First-principles data

GGA-PBEsol run on In2Ni9Sb in P4/mmm, tetragonal, neutral V(In), 48-atom supercell, referenced to the pure elements finished: formation energy = 3.06 eV
r²SCAN run on Sr2In in I4/mmm, neutral In vacancy, 27-atom cell, In-rich finished: formation energy = 1.50 eV
r²SCAN run on ZrPd6Au2 in C2/m, neutral Zr vacancy, 36-atom cell, from the pure elements finished: formation energy = 4.38 eV
optB86b-vdW run on Ni2SnSb in P-6m2, neutral Ni vacancy, 32-atom cell, from the pure elements (remark: doubtful: it includes the strain energy of another functional's geometry) finished: formation energy = 0.89 eV
r²SCAN run on Al2C2CrNb3 in P3m1, trigonal, neutral V(Al) (12-fold site), 32-atom supercell, referenced to the pure elements finished: formation energy = 3.38 eV
rVV10 run on VMo2NbS8 in Cm, neutral V-on-Mo antisite (site 1 of 2), 24-atom cell, from the pure elements finished: formation energy = -0.02 eV
MS1 run on Mo3Pt2W3 in P-4m2, tetragonal, neutral V(Pt) (next to 4 Mo and 8 W), 32-atom supercell, referenced to the pure elements (remark: doubtful: it includes the strain energy of another functional's geometry) finished: formation energy = 4.79 eV
GGA-PBEsol run on SrLaAg2Ge2 in P-3m1, neutral La vacancy, 24-atom cell, from the pure elements finished: formation energy = 4.23 eV
r²SCAN run on CrO2Sn in P63/mmc, hexagonal, neutral V(Sn), 32-atom supercell, referenced to the pure elements finished: formation energy = 0.46 eV
r²SCAN run on Ag2HgSnTe4 in I-42m, neutral Te-on-Ag antisite, 32-atom cell, from the pure elements (remark: doubtful) finished: formation energy = 1.33 eV
PET-OMAD-S (machine-learned potential) run on Nb5P6Ta in C2, monoclinic, neutral V(P) (site 2 of 4), 36-atom supercell, referenced to the pure elements finished: formation energy = 4.21 eV
r²SCAN+rVV10 run on AgPt2Sc in I4/mmm, tetragonal, neutral V(Pt), 32-atom supercell, referenced to the pure elements finished: formation energy = 2.30 eV
PET-OMAD-S (machine-learned potential) run on silicon arsenide (SiAs), neutral V(Si) (site 3 of 3) in a sheet, arsenic-rich, 36 atoms/cell finished: formation energy = 1.77 eV
HSE06 run on Cu10MgSr in Pmmm, orthorhombic, neutral V(Cu) (site 4 of 5), 24-atom supercell, referenced to the pure elements (remark: doubtful: it includes the strain energy of another functional's geometry) finished: formation energy = 0.49 eV
SevenNet-0 (machine-learned potential) run on AlAu2InPd2Ti2 in P-4m2, tetragonal, neutral In(Al), 32-atom supercell, referenced to the pure elements finished: formation energy = 0.71 eV
HSE06 run on Ca2NiPt3Si4 in P-4m2, tetragonal, neutral Si(i), 30-atom supercell, referenced to the pure elements (remark: doubtful: it includes the strain energy of another functional's geometry) finished: formation energy = 1.16 eV
PET-OMAD-S+D3(BJ) (machine-learned potential) run on Ga8TeSe5S2 in P3m1, neutral Se vacancy (site 1 of 5), 48-atom cell, from the pure elements finished: formation energy = 2.57 eV
MACE-MPA-0 (machine-learned potential) run on Mo4SSe4Te3 in Cm, monoclinic, neutral Mo(Te) (site 1 of 3), 24-atom supercell, referenced to the pure elements (remark: doubtful: it includes the strain energy of another functional's geometry) finished: formation energy = 2.93 eV
TM run on Ni5Ta in F-43m, cubic, neutral V(Ni) (16-fold site), nickel-rich, 24 atoms/cell (remark: doubtful: it includes the strain energy of another functional's geometry) finished: formation energy = 2.50 eV
HSE06 run on ZrPdIn5 in P4/mmm, neutral Zr-on-Pd antisite, 28-atom cell, from the pure elements (remark: doubtful: it includes the strain energy of another functional's geometry) finished: formation energy = 1.92 eV
r²SCAN run on Au3Ag3Al2 in P-62m, neutral O interstitial, 24-atom cell, from the pure elements finished: formation energy = -1.83 eV
r²SCAN run on RhPd3Ge4 in Pm, neutral Pd interstitial, 32-atom cell, from the pure elements finished: formation energy = 0.97 eV
SevenNet-l3i5 (machine-learned potential) run on HfMgO6Y2 in P21/c, monoclinic, neutral V(Y), 40-atom supercell, referenced to the pure elements finished: formation energy = 12.21 eV
GGA-PBEsol run on Mo3S3Se2Te in P1, neutral O interstitial, 36-atom cell, from the pure elements (remark: doubtful: it includes the strain energy of another functional's geometry) finished: formation energy = 0.95 eV
SevenNet-0 (machine-learned potential) run on AgBiCu2F8 in I422, tetragonal, neutral Ag(Cu), 24-atom supercell, referenced to the pure elements finished: formation energy = 1.10 eV
r²SCAN run on Ge10SiSn5 in P3m1, trigonal, neutral V(Sn) (site 4 of 5), 48-atom supercell, referenced to the pure elements (remark: doubtful) finished: formation energy = 2.19 eV
r²SCAN run on Ta2Mo2C3 in P-1, neutral Ta-on-Mo antisite, 28-atom cell, from the pure elements finished: formation energy = -1.04 eV
r²SCAN+D3(BJ) run on MoNbS2Se2 in P-6m2, hexagonal, neutral Se(Mo), 24-atom supercell, referenced to the pure elements finished: formation energy = 5.11 eV
GGA-PBEsol run on Sc4BiSe3 in Pmmm, neutral Bi-on-Sc antisite (site 3 of 3), 32-atom cell, from the pure elements finished: formation energy = 4.18 eV
r²SCAN run on Pb3SSeTe in P3m1, trigonal, neutral Pb(Te) (site 1 of 2), 36-atom supercell, referenced to the pure elements finished: formation energy = 2.55 eV
PET-MAD-S 1.6 (machine-learned potential) run on BiZr8 in I4/mmm, tetragonal, neutral V(Zr) (next to 1 Bi and 11 Zr), zirconium-rich, 27 atoms/cell finished: formation energy = 1.99 eV
r²SCAN run on GaIn3Mg2O8 in R-3m, rhombohedral, neutral Ga(In), 56-atom supercell, referenced to the pure elements finished: formation energy = -0.71 eV